Computed values

Calculations on Be4AsTe3 (I-42m) with r2SCAN+rVV10 yield a magnetic moment of 0.00 μB/atom.

With r²SCAN, we obtain for cubic Zn$_4$B$_6$O$_{13}$ (#217) a density of 4.26 g/cm³, an energy above competing phases of -32 meV/atom and a cohesive energy of 5.74 eV/atom.

With r2SCANh, we obtain for monoclinic Ba$_3$Nb$_5$O$_{14}$N (#8) a volume of 14.1 Å³/atom.

Calculations on cubic magnesium cobalt sulfide (#227) (temperature: 300) with HSE yield a lattice thermal conductivity along c at 300 K by the Boltzmann equation in HSE06 of 25.93 W/(m K).

With r2SCAN+U, we obtain for monoclinic Ca$_2$CoTeO$_6$ (#14) a volume of 11.8 Å³/atom.

With r2SCAN's bands fitted to HSE06's (with spin-orbit coupling), we obtain for orthorhombic La$_3$InPo$_6$ (#36) (temperature: 900, bands: hse06, carriers: holes, doping: 19) a band gap of the bands used, in HSE06 with spin-orbit coupling of 0.54 eV.

With HSE, we obtain for tetragonal BaSrHgGe (#129) a calculated least direct gap of 0.59 eV.

With GGA-PBEsol, we obtain for rhombohedral KLa$_5$Ti$_5$O$_{18}$ (#146) a bulk modulus of 171 GPa.

Calculations on ZnGeN2 (Pna21) (temperature: 300) with Boltzmann equation in PET-MAD, on a structure that the potential relaxed and DFT didn't yield a mean lattice thermal conductivity at 300 K by the Boltzmann equation in a learned potential of 66.52 W/(m K), a lattice thermal conductivity in its best direction at 300 K by the Boltzmann equation in a learned potential of 70.08 W/(m K), a lattice thermal conductivity in its worst direction at 300 K by the Boltzmann equation in a learned potential of 62.64 W/(m K), a ratio of the best direction's lattice thermal conductivity to the worst's at 300 K by the Boltzmann equation in a learned potential of 1.12, a mean lattice thermal conductivity with one isotope of each element at 300 K by the Boltzmann equation in a learned potential of 72.51 W/(m K) and a mean width of the phonons, as a share of their frequency, at 300 K by the Boltzmann equation in a learned potential of 0.70 %.

With GGA-PBEsol, we obtain for Tb2Al (I4/mcm) (remark: 4f moments left out) a magnetic moment of 0.00 μB/atom.

Calculations on orthorhombic LiAlSiS$_4$ (#23) with r²SCAN yield a shear modulus of 11 GPa and a Young's modulus of 28 GPa.

Calculations on trigonal Cs$_2$Hg$_2$ZnSnSb$_4$ (#156) with HSE yield a volume of 37.3 Å³/atom.

With Meep, on r2SCAN, we obtain for Sc3ReOs2Ge2B (Amm2) a wire-grid extinction ratio at 365 nm of 49.9 dB and a wire-grid transmittance at 365 nm of 60 %.

With r²SCAN, we obtain for monoclinic Na$_6$Cu$_3$ZrTi$_2$O$_{12}$ (#12) a lowest optical vibration at Γ of 103 cm⁻¹.

Calculations on monoclinic NaP$_4$N$_7$ (#15) with r2SCAN+rVV10 yield a formation energy of -0.67 eV/atom.

Calculations on monoclinic Zn$_2$Al$_7$Zr$_{21}$N$_{33}$ (#8) (wavelength: 555, thickness: 200) with r²SCAN yield a least plasma energy over polarisations of 0.09 eV, a ratio of the second-greatest to the greatest of the three principal plasma energies of 0.99, a reflectance at 555 nm of 13 %, a plasmonic quality −ε1/ε2 at 555 nm of 0.00, a lightness L* of 45 and a redness a* of 13.